DFT results

r²SCAN gives an H on metal at an O vacancy holding one H (charge +1) in InGaZnO$_{4}$ in a low-density amorphous state at 4.75 g/cm³ (remark: such values missed their lab check, which had only other elements; a learned potential made the glass; some sites include a lasting rearrangement of the glass) a ²H C_Q magnitude (mean of 24 sites) of 0.058 MHz, an unsigned quadrupolar coupling C_Q of the ²H nucleus, lowest value among 24 sites of 0.028 MHz, a max abs(C_Q) for ²H over 24 sites of 0.082 MHz and a 1σ scatter of absolute ²H C_Q values over 24 sites of 0.015 MHz.